Calculated properties

formula, space group, case, functional, remark, result
Cu2Te3Ti, "Imm2, No. 44", -, HSE06, -, calculated bandgap 1.02 eV
GeSiSn2, "C2/m, No. 12", -, HISS, -, calculated bandgap 0.42 eV
BFe6Ge2, "P-62m, No. 189", -, HSE06, "doubtful: the cells may be in different spin or electronic states, so their differences needn't come from the stated change", net magnetization 1.79 μ_B/atom
Cd2S3Se2Zn3, "Imm2, No. 44", under biaxial strain of +2% in the (010) plane, LDA, -, cell volume per atom 22.6 Å³/atom
InNi5, "Cmmm, No. 65", -, r²SCAN+rVV10, -, net magnetization 0.40 μ_B/atom
Hg5Se2Te3, "R3m, No. 160", -, r²SCAN, -, cell volume per atom 33.1 Å³/atom
Al2GaIr6Zn3, "Immm, No. 71", sheared by +2.4% between the [001] and [010] axes, SevenNet-l3i5 (machine-learned potential), -, lowest zone-center optical phonon frequency (negative if imaginary) 78.50 cm^-1
AuAlS2, R-3m, -, r²SCAN+D4, -, calculated bandgap 1.97 eV